{"formula": "Ga2O3 with an amorphous structure", "case": "reaction Ga-O + HCl → Ga-Cl + H-O of one molecule with one Ga-O bond, at one 2.01 Å bond picked as typical, with the attacked Ga bonded to 6 O, and the leaving O to 3 Ga at angles of 107° and 131° to the bond, before the molecule comes", "xc": "r²SCAN+rVV10", "remark": "a learned potential made the glass", "net atomic charge on the attacked Ga (Bader) [e]": 2.02, "Bader charge on the leaving O atom [e]": -1.30}